Simulation summary

At the DFT (r2SCAN) level, interstitial O near the interface of Al2O3 on Ga-terminated GaAs(001) (1.0 Å into the amorphous Al2O3 from interface 2, the lower cation-terminated (001) face of GaAs against Al2O3, bonded to 1 Al + 2 Ga at charge +2, bonded to 1 Al + 2 Ga at charge -2) (remark: one site in one model; one charge is only metastable; includes a wider rearrangement of the stack; the defect moves or rebonds away from this site; not converged with the cell's size; its depth differs with its charge; the same calculation in HSE06 missed its lab check) shows a Fermi level position above the GaAs VBM where the stable charge state changes between +2 and 0 of -0.19 eV.